Crystal & Space group & System & Theory & Remark & Activation energy of diffusion with equilibrium vacancies, Nb-rich [eV] & Activation energy of diffusion with equilibrium vacancies, Si-rich [eV] \\
\hline
NbSi$_{2}$ & P6$_{2}$22 & vacancy-assisted tantalum migration, Nb-site species + V_Nb pair, chemical-potential range cut off by elemental precipitation or spontaneous vacancies, stability against other compounds not imposed & RPBE on r²SCAN geometries & the same calculation in r2SCAN missed its lab check; an upper bound; diffusion in real samples may be far faster & 8.33 & 6.75 \\